First-principles data

formula; space group; case; theory; remark; result
In2CuAg; Pmm2; -; GGA-PBEsol; -; "density of states within about 0.2 eV of the Fermi level 0.292 states/eV per atom; mean Fermi velocity 9.714 10⁵ m/s; resistivity times mean free path, ρλ (mean over directions) 10.89 10⁻¹⁶ Ω m²"
Zr5C2N3; C2/m; -; revPBE; -; density of states within about 0.2 eV of the Fermi level 0.280 states/eV per atom
NbHfCl6; Fm-3m; -; GGA-PBE; -; density of states within about 0.2 eV of the Fermi level 0.745 states/eV per atom
CuCoErB2; I-4m2; -; GGA-PBEsol; -; "density of states within about 0.2 eV of the Fermi level 2.164 states/eV per atom; spin polarisation near the Fermi level -64.13 %; largest spin moment on one atom 2.628 μB"
ordered W0.5Mo0.5; Cmmm; -; LDA; -; "density of states within about 0.2 eV of the Fermi level 0.554 states/eV per atom; mean Fermi velocity 7.558 10⁵ m/s"
ordered Sn1.5Ge0.5C; I-4m2; +1.5% uniaxial strain along [110]; RPBE; doubtful; density of states within about 0.2 eV of the Fermi level 0.113 states/eV per atom
SnSe2; P63/mmc; -; PBE+D3(BJ); -; "density of states within about 0.2 eV of the Fermi level 0.413 states/eV per atom; energy relative to the octahedral (1T) structure 196.3 meV/atom"
ordered PtIn1.5Ga0.5; P-4m2; +2% uniaxial strain along [100]; LDA; -; "density of states within about 0.2 eV of the Fermi level 0.385 states/eV per atom; energy relative to the unstrained cell 1.057 meV/atom; uniaxial stress, positive in tension 1.162 GPa"
EuGe2; P6/mmm; -; GGA-PBE; doubtful; "density of states within about 0.2 eV of the Fermi level 0.687 states/eV per atom; spin polarisation near the Fermi level 44.22 %"
GeSiCSn; Pmm2; -; LDA; -; "density of states within about 0.2 eV of the Fermi level 0.297 states/eV per atom; mean Fermi velocity 7.823 10⁵ m/s"
dyscrasite (Ag3Sb); Pmm2; +1.6% uniaxial strain along [100]; WC; -; "density of states within about 0.2 eV of the Fermi level 0.292 states/eV per atom; mean Fermi velocity 8.905 10⁵ m/s"
fluorite-type In2Pt; -; -; WC; -; "density of states within about 0.2 eV of the Fermi level 0.376 states/eV per atom; mean Fermi velocity 11.44 10⁵ m/s"
NiPtCoW; Pmmm; +1.6% biaxial strain in the (001) plane; GGA-PBE; -; "density of states within about 0.2 eV of the Fermi level 1.358 states/eV per atom; mean Fermi velocity 2.194 10⁵ m/s"
Al3In3Au2Co2; Pm; +2.4% biaxial strain in the (001) plane, other dimensions held; LDA; doubtful; density of states within about 0.2 eV of the Fermi level 0.363 states/eV per atom
nickeline (NiAs); -; -; PW91; -; "density of states within about 0.2 eV of the Fermi level 0.557 states/eV per atom; mean Fermi velocity 5.449 10⁵ m/s"
Ti2ZrN3; P-3m1; +3% biaxial strain in the (0001) plane, other dimensions held; GGA-PBEsol; -; "density of states within about 0.2 eV of the Fermi level 0.391 states/eV per atom; energy relative to the unstrained cell 33.64 meV/atom; mean in-plane stress, positive in tension 16.87 GPa"